Calculated properties

formula, space group, case, method, remark, ionization potential (IP) [eV]
TlCrO2Cl2, "Pmm2, no. 25", "two-dimensional structure, thickness 1 layer", r2SCAN+rVV10, doubtful, 6.87
FrNa2Bi, Pmmn, "(100) surface, 8.2 Å film", DFT-HSE06, doubtful: this k-mesh is coarse for a metal, 3.20